Compound & Space group & Method & Remark & Result \\
\hline
MoGa$_4$ intermetallic & Im-3m, No. 229 & r2SCAN & - & mean Bader basin volume (Mo) 18.3 Å³; mean Bader basin volume (Ga) 20.2 Å³ \\
ScZr$_2$Zn intermetallic & P4mm, No. 99 & r2SCAN & - & net moment 0.1 μB per atom \\
TiSnS$_4$ (titanium tin sulfide) & P2/m, No. 10 & r²SCAN+rVV10 & - & states at the Fermi level 0.059 per eV per atom \\
NaCuUS3 & Cmcm & r2SCAN & - & mean Bader charge (Na) 0.89 e; mean Bader charge (Cu) 0.43 e; mean Bader charge (U) 2.07 e; mean Bader charge (S) -1.13 e \\
Cd$_3$PuO$_6$ (cadmium plutonium oxide) & P-1, No. 2 & r²SCAN+U & - & electrons per atom (filled shells, Cd 4d) 9.9; band centre from the valence band top (filled shells, Cd 4d) -6.75 eV; electrons per atom (filled shells, Pu 6d) 1.7; band centre from the valence band top (filled shells, Pu 6d) -3.79 eV; electrons per atom (filled shells, Pu 5f) 4.7; band centre from the valence band top (filled shells, Pu 5f) -1.89 eV \\
ordered Ge$_{0.3125}$Si$_{0.6875}$ & Cm, No. 8 & r2SCAN & - & elastic constant (C46) 5.5 GPa \\
CsK$_2$Ca$_2$Cl$_7$ (cesium potassium calcium chloride) & I4/mmm, No. 139 & r²SCAN+rVV10 & - & quadrupole coupling size (K) 2.08 MHz; highest NQR line (K) 1.04 MHz; field gradient Vzz (Ca) -0.52 ×10²¹ V/m²; field gradient's asymmetry (Ca) 0.00; quadrupole coupling size (Ca) 0.509 MHz; highest NQR line (Ca) 0.109 MHz \\
Mg2Al3Sn & R-3m & r2SCAN & - & unscreened plasma energy of free electrons 7.54 eV; least unscreened plasma energy over polarisations 7.11 eV; lowest plasmon 13.69 eV; plasmonic quality −ε1/ε2 at 633 nm 0.88; sunlight absorbed by an opaque piece 19 %; daylight through a 10 nm film 10 % \\
LiAg2(BF4)F2 & P1 & HSE06 & - & computed least direct gap 3.59 eV; computed band gap with spin-orbit coupling 3.55 eV \\
Y$_2$Pt$_4$Zn$_3$Ga intermetallic & P-4m2, No. 115 & r2SCAN & - & absorption of a small sphere in water (400 to 700 nm) 24 μm²/μm³; absorption of a small sphere in water (700 to 1350 nm) 4.7 μm²/μm³ \\
SrNiO3 & Pm-3m & r²SCAN+U & - & volume 11 Å³ per atom \\
Mn$_7$Al$_{12}$ intermetallic & P-1, No. 2 & r2SCAN & - & computed band gap 0.0 eV \\
Ag5Zn3 & Cmmm & r2SCAN & - & colour CIELAB (L*) 89; colour CIELAB (a*) 5; colour CIELAB (b*) 4; colour CIELAB (C*) 7 \\
Ba$_2$Pd$_5$Sn$_3$ intermetallic & Ibam, No. 72 & r2SCAN & - & resistivity times mean free path along worst axis 30.7 ×10⁻¹⁶ Ω m² \\
C24H34N2O12 & P-1 & r²SCAN+rVV10 & - & electron mass (at 8° from [110]) 8.7 m_e; electron mass (at 8° from [1−10]) 33 m_e \\
NaPmMgBr$_6$ (sodium promethium magnesium bromide) & P-31c, No. 163 & r²SCAN+rVV10 & 4f levels left out & energy above hull 38 meV/atom; density 4.06 g/cm³ \\
K$_3$SmEr$_2$O$_6$ (potassium samarium erbium oxide) & C2/m, No. 12 & HSE06 & 4f levels left out & computed band gap 5.5 eV \\
K7CaY2B15O30 & R32 & r2SCAN & - & computed band gap 5.0 eV \\
Rb$_2$PbPu$_3$O$_{12}$ (rubidium lead plutonium oxide) & R-3m, No. 166 & r2SCAN & - & energy above hull 62 meV/atom; cohesive energy 4.98 eV/atom; density 6.99 g/cm³; formation energy with spin-orbit coupling -2.368 eV/atom \\
Ag3SiTe4 & I-42m & r²SCAN+rVV10 & - & band centre from the Fermi level (filled shells, Te 5p) -2.67 eV \\
TlPuO$_4$ (thallium plutonium oxide) & P2$_1$/c, No. 14 & r²SCAN+U & - & mean Bader basin volume (Tl) 28.3 Å³; mean Bader basin volume (Pu) 13.6 Å³; mean Bader basin volume (O) 14.7 Å³ \\
Mo$_2$Fe$_3$Ge (molybdenum iron germanide) & R-3m, No. 166 & r2SCAN & - & states at the Fermi level per eV per atom of its element (Mo 4d) 0.68; states at the Fermi level per eV per atom of its element (Fe 3d) 0.46; states at the Fermi level per eV per atom of its element (Ge 4s) 0.008; states at the Fermi level per eV per atom of its element (Ge 4p) 0.17 \\
Zn5Ga & P4/mmm & r2SCAN & - & unscreened plasma energy of free electrons 10.37 eV; least unscreened plasma energy over polarisations 9.35 eV; lowest plasmon 12.67 eV; plasmonic quality −ε1/ε2 at 633 nm 2.1; sunlight absorbed by an opaque piece 10 %; daylight through a 10 nm film 15 % \\
Pd$_4$AuZn$_5$ intermetallic & P4/mmm, No. 123 & r2SCAN & - & resistivity times mean free path along worst axis 13.0 ×10⁻¹⁶ Ω m² \\